r2SCAN predicts that S substituting for N (site 4 of 4) in YSc6N7 (C2/m) (7.14% S) has an a-axis length of 14.26 angstrom, a b-axis length of 3.269 angstrom, a c of 7.994 angstrom, an avg. dopant–NN distance (6 neighbors) of 2.460 angstrom and a ΔV_atom/V_atom of 3.372 %. PBE+D3(BJ) gives ordered Mg₀.₅Zn₀.₅Se (101̄0) (No. 186) (10.8 Å film) (remark: doubtful: it includes the strain energy of another functional's geometry) a specific surface energy of 0.67 J m-2. SevenNet-l3i5+D3(BJ) (machine-learned potential) predicts that Bi substituting for Sn in MoSnS4 (P-6m2) (1 in 4) has a substitutional energy of 1.23 eV. HSE06 gives a freestanding sheet of δ-gallium monoselenide (No. 186) (1 layer) an electron affinity χ of 3.39 eV. Measurements on GaSe (phase not stated) find an electron affinity of 3.35 eV. r2SCAN predicts that Hf₂Ti₂NbN₅ (010) (No. 44) (8.8 Å film) has a theoretical bandgap of 0.00 eV. LDA predicts that a (100) slab of disilver selenide (Ag₂Se) (No. 63) (6.8 Å film) has a specific surface energy of 0.50 J m-2. LAK predicts that LiFe6Si2Ge2 (R3m) has a theoretical bandgap of 0.00 eV. BLYP predicts that tetragonal zircon bismuth vanadium tetraoxide (110) (No. 141) (10.5 Å film) has an E_vac − E_VBM of 7.51 eV. LDA gives the (100) surface of Zr4AgCu (C2/m) (11.4 Å film) a density of electronic states g(E) within roughly 0.2 eV on either side of the Fermi level of 1.431 states/eV per atom. PBE predicts that a neutral arsenic vacancy in RbMg₂AsSe (No. 119) (under -1% of biaxial strain in the (001) plane (on the ordered crystal's own axes), 25-atom cell) (remark: doubtful) has a cell spin magnetic moment of 0.000 μB and a maximum local spin moment of 0.000 μB. PBEsol predicts that ordered Mg₀.₇₅Zn₀.₂₅S (No. 65) has a ρ_calc of 3.256 g/cc, a nearest-neighbor distance averaged over all atoms of 2.556 angstrom, an a-axis length of 7.264 angstrom, a b-axis length of 10.30 angstrom, a c of 3.635 angstrom and a mean separation ⟨d⟩ between sulfur and its 6 closest neighbors of 2.571 angstrom. PBEsol+D3(BJ) predicts that a freestanding sheet of BiSb₃Se₃Te₃ (No. 8) (1 layer) (remark: doubtful) has an electron affinity χ of 4.74 eV. SevenNet-l3i5 (machine-learned potential) gives PtCu₂ (No. 164) a volume per atom of 13.4 Å³ per atom. PBE+D3(BJ) gives a neutral Se interstitial in Sn2Pt2SSe7 (P3m1) (36-atom cell) a displacement d_max of the most displaced host atom of 0.340 angstrom. LDA predicts that Ba2ZrTiO6 (Fm-3m) has a volume per atom of 13.2 Å³ per atom. GW (G0W0@PBEsol) gives In₅GaP₆ (No. 6) a theoretical bandgap of 1.33 eV.